Calculations on KTaO3 (Pm-3m) (at 10 GPa) with HSE06@PBE yield a theoretical bandgap energy of 4.01 eV. Experiment gives KTaO3 (Pm-3m) a band gap of 3.5 eV (n-type). Calculations on KAsS2 (R-3m) with PBEsol yield a mass density of 3.307 g/cm³, a mean distance to the closest neighbouring atom of 2.721 Å, a lattice parameter a of 3.779 Å, a length of lattice vector c of 21.70 Å and an average distance from the As site to its 6 nearest neighbors of 2.592 Å.